Calculated properties

CH<sub>3</sub>CH<sub>2</sub>OH on the hfac-covered Rh(111) surface (1.3 hfac nm⁻²), 1.57 nm² cell, hfac: hexafluoroacetylacetonate by rev-vdW-DF2 → net Bader charge on the adsorbate 0.13 e, work function change on adsorption -0.44 eV, highest harmonic wavenumber of the adsorbate 3200 cm-1
CH3CH2O adsorbed on Ru(0001) precovered with 1.3 hfac per nm², 1.59 nm² cell, hfac: hexafluoroacetylacetonate by rev-vdW-DF2 → net Bader charge on the adsorbate -0.42 e, work function change on adsorption -0.29 eV, highest harmonic wavenumber of the adsorbate 3015 cm-1
CH2N(CH)CH2CH2N adsorbed on Co/Si-terminated CoSi2(110) by rev-vdW-DF2 → net Bader charge on the adsorbate -2.70 e, work function change on adsorption (one adsorbate per 1.21 nm²) -0.93 eV, highest harmonic wavenumber of the adsorbate 3039 cm-1